Calculated properties

rock salt GaN with Dy on 4.17% of the cation sites, stress-free, one quasi-random Ga46Dy2N48 cell / r2SCAN+rVV10 / mean Bader charge of Ga: 1.74 e / mean Bader charge of Dy: 1.95 e / mean Bader charge of N: -1.75 e
layered hexagonal (held flat) GaN with Zn on 16.7% of the cation sites and Ge on 16.7% of the cation sites, stress-free, one quasi-random Ga32Zn8Ge8N48 cell / r2SCAN+rVV10 / mean Bader charge of Ga: 1.70 e / mean Bader charge of Zn: 1.15 e / mean Bader charge of Ge: 2.10 e / mean Bader charge of N: -1.67 e
planar-constrained hexagonal h-GaN with 8.33% of the cations replaced by Zn and 8.33% by Zr, Ga40Zn4Zr4N48 SQS supercell, one configuration, coherent with wurtzite (0001) at 0% biaxial strain / r2SCAN+rVV10 / mean Bader charge of Ga: 1.69 e / mean Bader charge of Zn: 1.11 e / mean Bader charge of Zr: 2.32 e / mean Bader charge of N: -1.70 e
GaN (wurtzite), Mg content 16.7% and Ti content 16.7% of cation sites, (0001) growth plane, +2% biaxial strain, disorder represented by a single quasi-random Ga32Mg8Ti8N48 supercell / r2SCAN+rVV10 / mean Bader charge of Ga: 1.65 e / mean Bader charge of Mg: 1.70 e / mean Bader charge of Ti: 2.04 e / mean Bader charge of N: -1.72 e